Formula & Space group & Case & Functional & Result \\
\hline
Mg$_3$Al$_{14}$O$_{24}$ (magnesium aluminum oxide) & Cm & neutral point defect V$_{Al}$, μ_Al at the Al-rich limit & r2SCAN meta-GGA & E$_{form}$ 11.94 eV \\
Pt$_3$AgSn$_6$ intermetallic & I4/mmm & - & r2SCAN meta-GGA & bulk modulus K 100 GPa \\
NiCu2Al3 & P-3m1 & (11-20) surface, no spin & r2SCAN meta-GGA & E$_{surf}$ 1.27 J m-2 \\
Ba$_2$BiRuO$_6$ (barium bismuth ruthenium oxide) & P6$_3$/mmc & - & PET-OMat corrected by r²SCAN, by classical dynamics & Arrhenius activation energy of oxygen diffusivity with 2% of oxygen sites unoccupied from MD simulations using a DFT-corrected machine-learning potential 0.56 eV; log₁₀ D*(O) (value or upper bound, 1200 K, 2% O vacancies, MD with a DFT-corrected MLIP) -6.67 cm²/s; logarithm of the oxygen ion conductivity (or its upper limit) at 1200 K with 2% vacancies on the oxygen sublattice -1.37 log₁₀ of S/cm \\
Mg$_5$Bi$_2$Te$_2$ (magnesium bismuth telluride) & P4$_2$/nmc & - & r²SCAN+rVV10 & magnetic moment 0.00 Bohr magnetons per atom \\
Sr$_3$(BO$_3$)P & P6$_3$/mmc & - & r2SCAN meta-GGA & calculated smallest valence-to-conduction band separation at the same k-point 2.69 eV \\
Sc$_{11}$Te$_{16}$ (scandium telluride) & P2/m & - & r²SCAN+rVV10 & theoretical density 5.31 g/cc; decomposition energy (negative if stable) 2 meV/atom; cohesion energy 4.64 eV atom⁻¹; density of states at the Fermi energy 0.24 per eV per atom \\
CsGa$_3$Th$_3$Te$_3$ (cesium gallium thorium telluride) & C2/m & - & r²SCAN+rVV10 & shear modulus μ 24 GPa; elastic modulus (E) 60 GPa \\
Sc$_3$In(SH)$_4$S$_4$ & P3m1 & - & r2SCAN meta-GGA & magnetic moment 0.00 Bohr magnetons per atom \\
YNiCl (yttrium nickel chloride) & R-3m & - & r²SCAN+rVV10 & magnetic moment 0.00 Bohr magnetons per atom \\
K$_2$Ba$_3$Zr$_2$Nb$_{14}$O$_{23}$F$_2$ & I4/mmm & - & r2SCAN meta-GGA & V/N 13.7 Å³/atom \\
Cr$_3$N$_4$ (chromium nitride) & P-6m2 & - & r2SCAN meta-GGA & E$_{form}$ -0.43 eV atom⁻¹ \\